Crystal; System; Method; Remark; Result
a 2-atom Cu cluster on Ag(111); lowest flat-lying form; r²SCAN+rVV10; -; "shortest Cu-Cu distance within the cluster 2.42 Å; shortest distance to a surface Ag atom 2.51 Å; net Bader charge on the cluster 0.08 e; net Hirshfeld spin moment on the cluster 0.0 μB; adhesion energy against the free cluster frozen in this shape (positive if bound) 3.71 eV"
adsorbed copper cluster of 6 atoms on clean RuO2(110); most stable 3D or vertical isomer; DFT-PBEsol; the slab's magnetism may be an artefact; "shortest Cu-Cu distance within the cluster 2.32 Å; shortest distance to a surface O atom 1.86 Å; net Bader charge on the cluster 1.50 e; net Hirshfeld spin moment on the cluster 0.0 μB; adhesion energy against the free cluster frozen in this shape (positive if bound) 7.88 eV"